DFT results

Q: What does B2GP-PLYP-D3(BJ)//ωB97X-D3(BJ) give for the gas-phase dissociation ScH(OMe)2 → ScH(OMe) + OCH3 (remark: not checked against measurements)?
A: The bond dissociation energy (BDE) at 0 K is 5.15 eV.

Q: What does r2SCAN+rVV10 give for clean p(2×2) Si(100) with tilted (buckled) surface dimers and adsorbed HCHO (not dissociated, surface concentration 0.85E14 cm-2)?
A: The shortest interfacial C-Si bond, adsorbate C to substrate Si is 1.96 Å, the shortest interfacial O-Si bond, adsorbate O to substrate Si is 1.68 Å, the largest Δd(C-O) on adsorption is 0.263 Å and the largest Δd(C-H) on adsorption is -0.017 Å.

Task: estimate the RPBE//rev-vdW-DF2 result for the reaction Ti(cyclo[CCHCHCHCH])(Cp)* → Ti(Cp)* + cyclo[CCHCHCHCH]* on Si-terminated TiSi(210) (axes b < c < a) (remark: this method puts whole depositions too far uphill).
Answer: Δ_rE for separately adsorbed species -0.05 eV

Task: estimate the LAK on r2SCAN geometries result for an O atom (bonded to 2 Ga and 1 Zn; 3.73 Å from the defect) at interstitial H (charge -1; as H on metal; nearest metals Ga at 1.8 Å, Zn at 1.8 Å, Zn at 2.0 Å, Ga at 2.7 Å and In at 3.5 Å) in amorphous InGaZnO4 generated with a cooling rate of 270 K/ps (remark: such values missed their lab check; a learned potential made the glass; usually not the lowest form at this charge).
Answer: nuclear quadrupole coupling constant C_Q of ¹⁷O 4.89 MHz

Task: estimate the transition-state theory on r2SCAN+rVV10 result for tricarbonyl(trimethylenemethane)ruthenium adsorbed on amorphous SiO2 film surface with an areal OH density of 4.1/nm² (surface cell area 1.45 nm²) (remark: not checked against measurements; one patch of a glass that a learned potential made; the reference surface relaxed to a lower form; the slab has a lower form).
Answer: Arrhenius parameter E_a of molecular desorption at 250 °C 0.74 eV, log₁₀ of the Arrhenius prefactor for desorption of the intact molecule, in s⁻¹, at 250 °C 17.6, log10 of the rate coefficient for molecular desorption in s⁻¹ at 150 °C 8.8, log10 of the rate coefficient for molecular desorption in s⁻¹ at 250 °C 10.5, log10 of the rate coefficient for molecular desorption in s⁻¹ at 350 °C 11.6 and log10 of the rate coefficient for molecular desorption in s⁻¹ at 450 °C 12.4

Q: What does rev-vdW-DF2//r2SCAN+rVV10 give for tetrakis(tert-butoxo)hafnium adsorbed on a full inhibitor layer of (dimethylamino)trimethylsilane (bound by SiMe3(NMe2) → SiC5H14N* + ½ H2; 2.0 per nm²), less one molecule per cell, on clean W(110) (surface cell area 1.48 nm²) (remark: not checked against measurements)?
A: The molecular E_ads, negative for exothermic adsorption is -1.14 eV.

Task: estimate the HSE06 hybrid DFT result for an O atom (bonded to 2 Si at 1.63 to 1.65 Å with an angle of 133°; 3.0 Å from the defect's centre; 1.4 Å into the amorphous SiO2 from the interface) at a Si dangling bond (backed by three Si, a centre of the Pb family) with P in place of the Si (charge 0; 0.8 Å into the Si from the interface) in a stack of SiO2 film on the Si(001) substrate in model 3 (remark: one small model of the interface).
Answer: IAO atomic charge of oxygen in the electronic ground state -0.91 e

Task: estimate the DFT (PBEsol) result for (Mg, Ti)-codoped w-AlN with Mg on 16.7% and Ti on 16.7% of cation sites (zero stress, one Al32Mg8Ti8N48 special quasirandom structure (SQS), single-domain) (remark: the same calculation in r2SCAN+rVV10 missed its lab check).
Answer: d33 13.5 pm/V, d31 -5.0 pm/V, d15 -2.7 pm/V and effective d33,f of a film clamped by its substrate, along c 8.43 pm/V

Q: What does transition-state theory on r2SCAN+rVV10 (no better than guessing on published processes) give for the initial uptake of (benzene)(1,3-cyclohexadiene)ruthenium after the inhibitor aniline (100 Pa; a full layer wherever it stays) on pristine Ru(0001) compared to a-SiO2 with a surface OH density of 4.1 per nm² (p_precursor = 10 Pa) (remark: this method missed its lab check on sticking probabilities; first steps on ideal surfaces, not a film's selectivity; one patch of a glass that a learned potential made; the limits are for a further step that takes 1 s or no time; the slab has a lower form; this approach missed its lab check on selectivity; uptake on Ru(0001) is rough; uptake on SiO2 may be too low)?
A: The lower bound on log10 of the ratio of uptake rates, Ru(0001) to SiO2, at 150 °C is -2.3, the lower bound on log10 of the ratio of uptake rates, Ru(0001) to SiO2, at 250 °C is -1.8, the lower bound on log10 of the ratio of uptake rates, Ru(0001) to SiO2, at 350 °C is -1.5, the maximum log10 ratio of uptake rates, Ru(0001) over SiO2, at 150 °C (upper bound) is 0.4, the maximum log10 ratio of uptake rates, Ru(0001) over SiO2, at 250 °C (upper bound) is 3.0 and the maximum log10 ratio of uptake rates, Ru(0001) over SiO2, at 350 °C (upper bound) is 4.8.

Q: What does transition-state theory on r2SCAN+rVV10 give for (ethylcyclopentadienyl)(pyrrolyl)ruthenium adsorbed on amorphous Al2O3 film surface with an areal OH density of 7.2/nm² (1.11 nm² surface unit cell, gas-phase pressure of 10 Pa) (remark: not checked against measurements; one patch of a glass that a learned potential made; the slab has a lower form)?
A: The log10 θ_mol,eq (fractional, non-reactive) at 250 °C is 0.0.

Q: What does rev-vdW-DF2 give for B3Rh7 (P6_3mc)?
A: The top of the phonon spectrum, neglecting LO/TO splitting is 571 1/cm, the zero-point energy is 0.045 eV atom⁻¹ and the phonon entropy at 298 K per mole of formula units is 276.5 J/(mol K).

Task: estimate the r2SCAN + T-matrix and Boltzmann transport result for the C_Ge defect in diamond-cubic germanium (Fd-3m) (electrically neutral, 1x10^20 defects/cc) (remark: this method missed its lab check).
Answer: average phonon-defect scattering rate at 0.5 THz due to force-constant changes only 0.0026 ns⁻¹, average phonon-defect scattering rate at 1 THz due to force-constant changes only 0.063 ns⁻¹, average phonon-defect scattering rate at 1.5 THz due to force-constant changes only 0.69 ns⁻¹, average phonon-defect scattering rate at 2 THz due to force-constant changes only 8.4 ns⁻¹, average phonon-defect scattering rate at 3 THz due to force-constant changes only 57 ns⁻¹ and average phonon-defect scattering rate at 4 THz due to force-constant changes only 40 ns⁻¹